Computed values

Ru(10-15) with adsorbed cyclo-CH2CH2CHCHCH
functional: rev-vdW-DF2
minimum adsorbate–surface C–Ru distance: 2.12 Å
longest carbon-carbon bond length in the adsorbate: 1.55 Å